{"formula": "rhombohedral Li₆SbTe₄I₃", "sg": "R3", "case": "temperature: 300", "xc": "Boltzmann equation in PET-MAD, on a structure that the potential relaxed and DFT didn't", "share of the lattice thermal conductivity that is tunnelling between modes at 300 K by the Boltzmann equation in a learned potential [%]": 7.47, "share of the heat-carrying phonons' scattering that is by four-phonon collisions at 300 K by the Boltzmann equation in a learned potential [%]": 16.9, "free path beyond which half of the heat is carried at 300 K by the Boltzmann equation in a learned potential [nm]": 48.2, "lattice thermal conductivity along a at 300 K by the Boltzmann equation in a learned potential [W/(m K)]": 1.22, "lattice thermal conductivity along b at 300 K by the Boltzmann equation in a learned potential [W/(m K)]": 1.22, "lattice thermal conductivity along c at 300 K by the Boltzmann equation in a learned potential [W/(m K)]": 1.25}
{"formula": "hexagonal BaMgPt₂O₆", "sg": "P6₃/mcm", "case": "temperature: 300", "xc": "Boltzmann equation in PET-MAD, on a structure that the potential relaxed and DFT didn't", "share of the lattice thermal conductivity that is tunnelling between modes at 300 K by the Boltzmann equation in a learned potential [%]": 2.03, "share of the heat-carrying phonons' scattering that is by four-phonon collisions at 300 K by the Boltzmann equation in a learned potential [%]": 4.6, "free path beyond which half of the heat is carried at 300 K by the Boltzmann equation in a learned potential [nm]": 24.8, "lattice thermal conductivity along a at 300 K by the Boltzmann equation in a learned potential [W/(m K)]": 12.61, "lattice thermal conductivity along b at 300 K by the Boltzmann equation in a learned potential [W/(m K)]": 12.61, "lattice thermal conductivity along c at 300 K by the Boltzmann equation in a learned potential [W/(m K)]": 2.26}